formula; symmetry; system; functional; remark; result
B2 AlIr; -; +3% [110] uniaxial strain, lateral dimensions fixed; PET-MAD-S 1.6 (machine-learned potential); -; "energy relative to the unstrained cell 13.23 meV/atom; uniaxial stress, positive in tension 10.12 GPa"
Sr2Pd4As3Pb; P-4m2; -0.75% biaxial strain in the (110) plane; DFT-PBEsol; doubtful; energy relative to the unstrained cell 0.878 meV/atom
nevskite (bismuth monoselenide); -; +1.5% [1-100] uniaxial strain, lateral dimensions fixed; GFN1-xTB (tight binding); -; "energy relative to the unstrained cell 1.697 meV/atom; uniaxial stress, positive in tension 1.303 GPa"
anti-ThCr2Si2-type BiGd2O2; -; sheared by +3% between the [001] and [100] axes; PET-OMat-S (machine-learned potential); -; "energy relative to the unstrained cell 1.424 meV/atom; shear stress 0.724 GPa"
SnPb5S5Se; Pm; +2% uniaxial strain parallel to [100]; MS-PBEl; -; "energy relative to the unstrained cell 1.025 meV/atom; uniaxial stress, positive in tension 0.669 GPa"
Co9AgCu2; P-1; -1.5% biaxial strain in the (001) plane, other dimensions held; MACE-MPA-0 (machine-learned potential); -; "energy relative to the unstrained cell 6.720 meV/atom; mean in-plane stress, positive in tension -6.405 GPa"
W5Nb4; I4/mmm; +1.2% uniaxial strain parallel to [110]; PET-OMAD-S (machine-learned potential); -; "energy relative to the unstrained cell 1.428 meV/atom; uniaxial stress, positive in tension 2.344 GPa"
Rh5VNb4; P4/mmm; -0.75% equibiaxial strain in (001); DFT-PBEsol; doubtful; energy relative to the unstrained cell 2.095 meV/atom
alpha-silver gallium oxide; -; +1.6% uniaxial strain parallel to [0001]; DFT-PBEsol; -; "energy relative to the unstrained cell 3.466 meV/atom; uniaxial stress, positive in tension 6.147 GPa"
Pt2SnTiS8; C2/m; +1.6% uniaxial strain parallel to [001]; DFT-PBEsol; -; "energy relative to the unstrained cell 1.006 meV/atom; uniaxial stress, positive in tension 1.063 GPa"
Ge3Bi2Te6; R-3m; sheared by +3.6% between the [1-100] and [0001] axes; r²SCAN+rVV10; -; "energy relative to the unstrained cell 2.074 meV/atom; shear stress 0.411 GPa"
Zn2CdSeTe2; P3m1; -0.75% uniaxial strain parallel to [11-20]; WC; -; "energy relative to the unstrained cell 0.260 meV/atom; uniaxial stress, positive in tension -0.393 GPa"
Sc2Mg2O5; P6_3/mmc; -3% uniaxial strain parallel to [1-100]; DFT-PBEsol; -; "energy relative to the unstrained cell 4.813 meV/atom; uniaxial stress, positive in tension -4.041 GPa"
TiMn2ZnO6; R3; +1.5% biaxial strain in (0001), no Poisson relaxation; PET-OMat-S (machine-learned potential); -; "energy relative to the unstrained cell 5.477 meV/atom; mean in-plane stress, positive in tension 5.185 GPa"
Li5HCl4; I4/mmm; +2% uniaxial strain parallel to [110]; SevenNet-0+D3(BJ) (machine-learned potential); -; "energy relative to the unstrained cell 1.093 meV/atom; uniaxial stress, positive in tension 1.165 GPa"
A15 PtMo3; -; -2% equibiaxial strain in (001); MEAM (force field); -; "energy relative to the unstrained cell 23.24 meV/atom; mean in-plane stress, positive in tension -13.36 GPa"
Au4Li3NaBr8; R-3m; +1.2% equibiaxial strain in (0001); DFT-r2SCAN; -; "energy relative to the unstrained cell 0.540 meV/atom; mean in-plane stress, positive in tension 0.260 GPa"
langasite-type SnGa5La3O14; -; -2% equibiaxial strain in (0001); DFT-PBEsol; -; "energy relative to the unstrained cell 7.448 meV/atom; mean in-plane stress, positive in tension -4.406 GPa"
In3B2As5; Imm2; +1.5% equibiaxial strain in (100); DFT-PBEsol; -; "energy relative to the unstrained cell 4.999 meV/atom; mean in-plane stress, positive in tension 2.494 GPa"
Ge2N2O; Cmc2_1; -0.75% uniaxial strain parallel to [100]; PET-MAD-S 1.6 (machine-learned potential); -; "energy relative to the unstrained cell 0.398 meV/atom; uniaxial stress, positive in tension -1.235 GPa"
SrPtCuGa2; P4/nmm; +1.5% biaxial strain in the (001) plane; DFT-PBEsol; -; "energy relative to the unstrained cell 1.844 meV/atom; mean in-plane stress, positive in tension 0.907 GPa"
Mg2Pb2SSe3; P4mm; +3% equibiaxial strain in (110); PET-OMat-S (machine-learned potential); -; "energy relative to the unstrained cell 12.94 meV/atom; mean in-plane stress, positive in tension 2.369 GPa"
zirconia; P4_2/nmc; sheared by +1.5% between the [100] and [001] axes; vdW-DF; -; "energy relative to the unstrained cell 0.089 meV/atom; shear stress 0.182 GPa"
TiRhCoGe; R3m; -1.6% biaxial strain in the (0001) plane; DFT-PBEsol; doubtful; energy relative to the unstrained cell 7.742 meV/atom
InN; P42/mnm; -1.5% biaxial strain in the (001) plane; TM; -; "energy relative to the unstrained cell 3.206 meV/atom; mean in-plane stress, positive in tension -2.029 GPa"
chalcopyrite zinc germanium arsenide; -; +3% biaxial strain in (100), no Poisson relaxation; SevenNet-0 (machine-learned potential); -; "energy relative to the unstrained cell 15.34 meV/atom; mean in-plane stress, positive in tension 3.269 GPa"
AlB2-type TaB2; P6/mmm; +2.4% shear strain between [0001] and [11-20]; PET-OMat-S (machine-learned potential); -; "energy relative to the unstrained cell 3.791 meV/atom; shear stress 5.419 GPa"
HfZrTi2Se8; -; sheet, -0.5% uniaxial strain in its plane, at right angles to a shortest lattice vector; DFT-PBEsol; -; "energy relative to the unstrained cell 0.291 meV/atom; uniaxial stress, positive in tension -0.357 N/m"
α-PbO; P4/nmm; +1% uniaxial strain along [110]; r²SCAN+rVV10; -; "energy relative to the unstrained cell 0.774 meV/atom; uniaxial stress, positive in tension 1.238 GPa"
NaSrSb; P63/mmc; +1% uniaxial strain along [1-100]; DFT-r2SCAN; -; "energy relative to the unstrained cell 0.159 meV/atom; uniaxial stress, positive in tension 0.165 GPa"
Sn5C3Ge2; P3m1; +1.12% shear strain between [1-100] and [11-20]; PET-OMAD-S (machine-learned potential); -; "energy relative to the unstrained cell 0.282 meV/atom; shear stress 0.372 GPa"
lutetium oxide; Cmcm; -3% equibiaxial strain in (010); PET-MAD-S 1.6+D3(BJ) (machine-learned potential); -; "energy relative to the unstrained cell 22.82 meV/atom; mean in-plane stress, positive in tension -10.42 GPa"